Compound, Space group, Theory, Result
Ba2Pt3Zn5, Ibam, r²SCAN, real relative permittivity (n² − k²) at 633 nm -7.1; Im(ε) at 633 nm 17
Ge3V12Zn, Pmmm, r²SCAN, D(EF) 1.01 per eV per atom
C30H32N2, P-1, r2SCAN+rVV10, mean atoms-in-molecules (AIM) charge on C 0.04 e; mean atoms-in-molecules (AIM) charge on H 0.03 e; mean atoms-in-molecules (AIM) charge on N -1.07 e
CdHg4Se4Te, I-4m2, r2SCAN+rVV10, mercury 5d occupation number per atom 10; EF-referenced center of mass of the occupied Hg 5d partial DOS -6.78 eV; cadmium 4d occupation number per atom 10; EF-referenced center of mass of the occupied Cd 4d partial DOS -8.41 eV; tellurium 5s occupation number per atom 1.9; EF-referenced center of mass of the occupied Te 5s partial DOS -11.17 eV
O13Ta6, C2/m, r²SCAN, width of the hyperbolic frequency range 0.64 eV; average interband dielectric loss factor ε″ over the 800–2500 nm band 6.5
Br5Cs2OTc, I4mm, r2SCAN+rVV10, hole effective mass in the ab plane 1.9 m0
KMgSbTe3, P21/m, r2SCAN+rVV10, average atomic basin volume of potassium from Bader analysis 23.0 Å^3; average atomic basin volume of magnesium from Bader analysis 7.2 Å^3; average atomic basin volume of antimony from Bader analysis 25.9 Å^3; average atomic basin volume of tellurium from Bader analysis 50.3 Å^3
IrSc2Si3, Cm, r²SCAN, average atomic basin volume of scandium from Bader analysis 10.8 Å^3; average atomic basin volume of iridium from Bader analysis 25.1 Å^3; average atomic basin volume of silicon from Bader analysis 16.9 Å^3